1. gaseous RuBr(CO)3, name: bromotricarbonylruthenium: ωB97X-D3(BJ) Ru–Br separation 2.479 Å, shortest Ru–C bond length (central atom to ligand) 1.883 Å, longest Ru(center)–C(ligand) distance 1.972 Å, smallest Br–Ru–C valence angle 87 °, largest Br–Ru–C bond angle 180 °, smallest carbon–ruthenium–carbon angle 93 °
2. gaseous RuBr, name: ruthenium monobromide: ωB97X-D3(BJ) Ru–Br separation 2.397 Å